hexagonal barium manganese sulfide BaMnS3 (#194), ferromagnetically ordered | DFT (PBE) | a: 6.733 Å | unit-cell parameter c: 5.717 Å | D_calc: 4.267 g cm⁻³ | average nearest-neighbor distance ⟨dNN⟩: 2.551 Å
tetragonal GeS8Si2Zr (#82) | DFT (PBEsol) | formation energy per atom: -0.6 eV per atom